Crystal  Space group  Case  Functional  Volume [Å³/atom]
rhombohedral Hf3Zr2N5  R-3m  ε_[010] = +3%, uniaxial  rSCAN  12
monoclinic NbTi3O8  P2/m  -  GFN1-xTB (tight binding)  9